Calculated properties

HSE run on AgVO(AsO4) [P21/c, #14] finished: sizes of the largest moments within atomic spheres (V) = 0.74 μB
r²SCAN run on Zr3Fe3NiGe2 [P-62m, #189] finished: magnetisation = 0.59 T, spin polarisation at Fermi level = -11 %
r2SCAN+U+rVV10 shifted to the HSE06 gap run on CsZnMnCl5 [C2/c, #15] finished: refractive index at long wavelengths = 1.72, electronic permittivity = 2.97, refractive index at 589 nm = 1.75, birefringence at long wavelengths = 0.027, birefringence at 589 nm = 0.029, Abbe number = 40
r²SCAN run on FeCoB2 [Pmc21, #26] finished: field gradient Vzz (Fe) = -3.19 ×10²¹ V/m², field gradient's asymmetry (Fe) = 0.10, field gradient Vzz (Co) = 3.10 ×10²¹ V/m², field gradient's asymmetry (Co) = 0.55, quadrupole coupling size (Co) = 31.5 MHz, highest NQR line (Co) = 6.54 MHz
r²SCAN run on KCeNbO5 [C2/c, #15] finished: hole mass (along c) = 0.60 m_e, hole mass (along b) = 34 m_e
r2SCAN shifted to the HSE06 gap + SOC run on SrAtF [P4/nmm, #129] finished: refractive index at 589 nm (across c) = 2.13, refractive index at 589 nm (along c) = 2.02
r²SCAN run on Ca2Y3Sn4 [P21/c] finished: calculated band gap with spin-orbit coupling = 0.00 eV
r2SCAN+rVV10 run on C15H11Br2N3Zn [C2/c, #15] finished: electron effective mass = 5.60 m_e
r2SCAN+U run on Zn2CoWO6 [R3] finished: bulk over shear modulus = 2.47, longitudinal sound speed = 5.90 km/s, transverse sound speed = 3.02 km/s, mean sound speed = 3.39 km/s, Debye temperature = 457 K, minimum lattice thermal conductivity = 1.4 W/(m K)
r²SCAN run on Na2ErWO4(PO4) [Ibca, #73] finished: electron effective mass = 3.90 m_e
r²SCAN run on La2Zn5Al [Cmcm] finished: unscreened plasma energy of free electrons = 2.75 eV, least unscreened plasma energy over polarisations = 2.45 eV, lowest plasmon = 12.45 eV, plasmonic quality −ε1/ε2 at 633 nm = 0.11, sunlight absorbed by an opaque piece = 39 %, daylight through a 10 nm film = 22 %
r2SCAN+rVV10 run on Cs4(SH)2Se [I4/mmm, #139] finished: mean Bader charge (Cs) = 0.78 e, mean Bader charge (H) = -0.04 e, mean Bader charge (Se) = -1.43 e, mean Bader charge (S) = -0.80 e
r2SCAN+rVV10 run on TlCaCdBr5 [C2/c, #15] finished: field gradient Vzz (Tl) = 13.5 ×10²¹ V/m², field gradient's asymmetry (Tl) = 0.00, field gradient Vzz (Ca) = -2.07 ×10²¹ V/m², field gradient's asymmetry (Ca) = 0.12, quadrupole coupling size (Ca) = 2.04 MHz, highest NQR line (Ca) = 0.437 MHz
r2SCAN+rVV10 run on SrAuSbSe3 [P21/m, #11] finished: band centre from the Fermi level (filled shells, Se 4p) = -3.12 eV
r2SCAN+rVV10 shifted to the HSE06 gap run on Tl3OF [P21/m, #11] finished: calculated onset above band gap = 0.37 eV, onset of direct absorption at 10 per μm = 2.00 eV, direct absorption at 589 nm = 13 per μm, efficiency of an ideal solar cell 0.5 μm thick by direct absorption = 21.9 %
r²SCAN run on BaCu4SbP2 [P4/mmm, #123], antimony-121 Mössbauer spectra finished: isomer shift against InSb (Sb) = 0.35 mm/s, quadrupole coupling (Sb) = 0.73 mm/s, field gradient Vzz (Sb) = -1.67 ×10²¹ V/m², field gradient's asymmetry (Sb) = 0.00